First-principles data

## indium selenide bromide (C2/m, no. 12)
r2SCAN+rVV10 results
nearest neighbours (In–Br): 2.56 Å
nearest neighbours (In–Se): 2.60 Å

## CaMg2Ga6 (Immm, no. 71)
r2SCAN results
nearest neighbours (Ga–Ga): 2.52 Å
nearest neighbours (Mg–Ga): 2.68 Å
nearest neighbours (Ca–Ga): 3.11 Å

## SrCaSn2P2 (P4mm, no. 99)
r2SCAN+rVV10 results
nearest neighbours (Sn–P): 2.45 Å
nearest neighbours (Ca–P): 2.92 Å
nearest neighbours (Sr–P): 3.00 Å

## YFeB4 (Pbam, no. 55)
r2SCAN results
nearest neighbours (B–B): 1.70 Å
nearest neighbours (Fe–B): 2.24 Å
nearest neighbours (Y–B): 2.58 Å

## Sc2NiRh5B2 (P4/mbm)
r2SCAN results
nearest neighbours (Rh–B): 2.17 Å
nearest neighbours (Ni–Rh): 2.58 Å
nearest neighbours (Sc–B): 2.59 Å

## Rb3Mn2GeBr9 (P-3m1, no. 164)
r2SCAN+U+rVV10 results
nearest neighbours (Mn–Br): 2.66 Å
nearest neighbours (Ge–Br): 2.74 Å
nearest neighbours (Rb–Br): 3.79 Å

## TlPdInCl6 (P312, no. 149)
r2SCAN+rVV10 results
nearest neighbours (Pd–Cl): 2.52 Å
nearest neighbours (In–Cl): 2.53 Å
nearest neighbours (Tl–Cl): 3.14 Å

## LaV2O6(IO3) (Pbcm, no. 57)
r2SCAN results
nearest neighbours (V–O): 1.64 Å
nearest neighbours (I–O): 1.79 Å
nearest neighbours (La–O): 2.43 Å